Calculated properties

According to ωB97X-D3(BJ), the gas-phase abstraction Ir(cod)Cp + CH3 → Ir(cyclo[CH2CH2CHCHCH2CHCHCH])Cp + CH4 (cod: 1,5-cyclooctadiene) has a Hirshfeld charge on the Ir in the first product of 0.19 e, a C-H distance (new bond in the second product) of 1.10 Å, a C-H Mayer bond order (new bond in the second product) of 1.00 and a Hirshfeld charge on the C in the second product of -0.17 e.